First-principles data

bare W(110), reaction Mo(C6H6)2 → C12H11Mo* + H* (by C-H scission) at a full inhibitor layer of butanethiol (bound by BuSH → C4H9S* + ½ H2; 6.1 per nm²), less one molecule per cell,, 1.48 nm² cell
functional: r²SCAN+rVV10
remark: not checked against measurements; a structure isn't fully relaxed; the inhibitors move aside, over an unknown barrier; the reference layer relaxed to a lower form
adsorbed-product state energy with respect to the isolated reactants: 0.57 eV

TiN(111) with a full monolayer of O at the next-layer N lattice sites and 1/3 ML H bonded to O, reaction O-H* + Ru(acac)2(CO)2 → O-Ru(acac)(CO)2* + Hacac (Ru(acac)2(CO)2 = bis(acetylacetonato)dicarbonylruthenium), surface cell area 1.62 nm², p = 10 Pa
functional: transition-state theory on r²SCAN+rVV10
remark: this method missed its lab check on sticking probabilities; from a constrained structure, not a true saddle; its electronic state is in doubt; with estimated vibrations
Arrhenius activation energy of the reaction from the adsorbed state at 250 °C: 0.77 eV
log10 of the prefactor of the reaction from the adsorbed state in s⁻¹ at 250 °C: 11.1
log10 of the rate constant from the adsorbed state in s⁻¹ at 250 °C: 3.7
log10 of the reaction probability at 250 °C: -8.3

Cu (111), bare, reaction [C6H6N]* + Ru(dmpd)2 → dmpd* + [C6H6N]Ru(dmpd) (Ru(dmpd)2 = bis(2,4-dimethylpentadienyl)ruthenium) at a full inhibitor layer of aniline (bound by aniline → C6H6N* + ½ H2; 5.4 per nm²), surface cell area 1.48 nm², p = 10 Pa
functional: transition-state theory on r²SCAN+rVV10
remark: not checked against measurements; a surface atom is drawn up, over an unknown barrier; an inhibitor lifts off the surface, over an unknown barrier; from a constrained structure, not a true saddle; the final products' energy is unknown; with estimated vibrations
log10(net TOF / s⁻¹) at 150 °C, without competing reactions: -38.9
log10(net TOF / s⁻¹) at 250 °C, without competing reactions: -31.7
log10(net TOF / s⁻¹) at 350 °C, without competing reactions: -26.7

non-crystalline SiO2 with 4.1 surface OH groups per square nanometer, reaction O-H* + Ru(EtCp)2 → O-Ru(EtCp)* + EtCpH (Ru(EtCp)2 = bis(ethylcyclopentadienyl)ruthenium) at a full inhibitor layer of phenol (bound by phenol + OH* → C6H5O* + H2O; 4.1 per nm²), less one molecule per cell,, surface cell area 1.45 nm², p = 10 Pa
functional: transition-state theory on r²SCAN+rVV10
remark: not checked against measurements; from a constrained structure, not a true saddle; one patch of a glass that a learned potential made; the slab has a lower form; with estimated vibrations
log10 of the prefactor of the reaction from the adsorbed state in s⁻¹ at 250 °C: 11.1
log10 of the rate constant from the adsorbed state in s⁻¹ at 250 °C: -47.6